First-principles data

reaction Sc(acac)3* → Sc(acac)2* + acac* on Al/Sc-terminated Al3Sc(111) precovered with 15.3 Al per nm², 2.03 nm² cell, acac: acetylacetonate by optB88-vdW//rev-vdW-DF2 (remark: the same calculation in rev-vdW-DF2 missed its lab check on clean surfaces' barriers; the barrier may be far too high, as the path may not begin at the reactant's lowest pose; the surface itself rearranges; DFT didn't follow the whole path; it binds differently on the clean surface) → ΔETS relative to the clean surface (gas-phase reference for both) 0.80 eV
Si2H6* dissociation into SiH3SiH2* and H* on the Si-terminated (112) surface of tetragonal WSi2 with 16.9 preadsorbed F atoms per nm², periodic surface cell of 1.24 square nanometres by rev-vdW-DF2 (remark: this method missed its lab check on clean surfaces' barriers; the layer has a lower arrangement that the search missed; the surface itself rearranges; counts from the reactant's rearranged layer; the top may be too high, as its layer is in a higher form than the reactant's; may include a further rebuilding of the surface; it binds differently on the clean surface) → ΔETS relative to the clean surface (gas-phase reference for both) 1.37 eV